Calculated properties

| crystal | symmetry | theory | remark | ΔH_f [eV/atom] |
|---|---|---|---|---|
| tetragonal Hg2TiMnO6 | #123 | DFT-PBE | - | -1.29 |
| HfSiC2 | R3m | DFT (LDA) | doubtful: it includes the strain energy of another functional's geometry | -0.01 |
| InBNP | P3m1 | DFT-PBEsol | - | -0.20 |
| tetragonal TaSbSe5 | #107 | DFT (r2SCAN) | doubtful: it includes the strain energy of another functional's geometry | 0.03 |
| trigonal Ge2BiGaS5 | #156 | DFT (LDA) | doubtful: it relaxed to a cell whose proportions differ from the given one's by over 8% | -0.42 |
| Li2I3 | R-3c | DFT-PBEsol | - | -1.03 |
| cubic Ge7C | #215 | DFT-PBE | - | 0.30 |
| monoclinic Ga2GeSiO7 | #8 | SevenNet-0+D3(BJ) (machine-learned potential) | - | -2.10 |
| tetragonal GeSiO4 | #113 | DFT-PBE | - | -2.09 |
| orthorhombic TiGeO4 | #31 | MS2 | doubtful: it includes the strain energy of another functional's geometry | -2.54 |
| rhombohedral CuMnS2 | #166 | DFT (LDA) | not the ground state; doubtful: it includes the strain energy of another functional's geometry | -0.33 |
| rhombohedral SnSi3 | #146 | DFT-PBE | - | 0.11 |